Simulation summary

Bis(ethylcyclopentadienyl)ruthenium adsorbed on a full inhibitor layer of 3-hexyne (bound by hexyne → C6H9* + ½ H2; 3.3 per nm²), less one molecule per cell, on clean Mo(110) surface (1.54 nm² supercell) was studied in rev-vdW-DF2//r2SCAN+rVV10 (remark: not checked against measurements), where its molecular E_ads, negative for exothermic adsorption equals -0.62 eV.